Computed values

[r2SCAN+U+rVV10] Ni2GeO4 (nickel germanate) (No. 227): formation energy = -1.58 eV/atom
[r2SCAN meta-GGA] monoclinic cobalt monogermanide(100) surface (No. 12), without spin polarization: surface energy = 1.69 J/m2
[r2SCAN meta-GGA] CrIr3 (Pm-3m), (111) surface: work function = 5.15 eV
[r2SCAN meta-GGA] NaY(PO4)F (No. 12): magnetic moment = 0.00 μB/atom